First-principles data

transition-state theory on r2SCAN+rVV10 (no better than guessing on published processes) gives the initial uptake of MoOCl4 with no inhibitor on bare Mo(110) versus bare amorphous Al2O3 (precursor pressure of 10 Pa) (remark: this method missed its lab check on sticking probabilities; first steps on ideal surfaces, not a film's selectivity; one patch of a glass that a learned potential made; this approach missed its lab check on selectivity; uptake on Mo(110) may be too high) a log10 of the uptake rate on Mo(110) over that on bare Al2O3 (250 °C) of 0.0, a log10 of the uptake rate on Mo(110) over that on bare Al2O3 (400 °C) of 0.0 and a log10 of the uptake rate on Mo(110) over that on bare Al2O3 (550 °C) of 0.1.